When AlCuSTe (space group Cc, no. 9) (+2% biaxial strain in the (001) plane) is calculated with CAM-B3LYP+SOC, the calculated lowest direct band-gap energy E_dir is 5.056 eV. When ordered ZnS0.5Te0.5 (space group R3m, no. 160) is calculated with HSE06, the calculated lowest direct band-gap energy E_dir is 1.214 eV.